Calculated properties

A neutral Th vacancy in K2ThAu2Te4 [C2/m] (36-atom cell, from the pure elements) was studied in DFT (PBEsol), where its E_form equals 6.0 eV. Within PET-OMat-S (machine-learned potential), Mg2Pd8Zn [P4/mmm] is found to have a bulk modulus K of 123 GPa. Ir_{Pt} in Ti-Pt compound Ti3Pt [Pm-3n] (12.5% Ir substitution) was studied in DFT (PBEsol), where its DOS within ~0.4 eV of E_F equals 1.226 states/eV per atom. A (1 1 0) slab of Ti-Pd-Ni-Ga compound TiPdNiGa [F-43m] (8.5 Å thick film) was studied in r2SCAN+rVV10, where its DOS within ~0.2 eV of E_F equals 0.675 states/eV per atom.